Computed values

Q: What does rSCAN give for La3YSc4Sb4 (I4mm) (remark: doubtful: it includes the strain energy of another functional's geometry)?
A: The energy of mixing from YScSb and LaScSb in the P4/nmm structure is 12.49 meV/atom.